Crystal & Symmetry & Functional & Calculated Eg [eV] \\
\hline
ZnH2 & Pbcn & HSE & 2.15 \\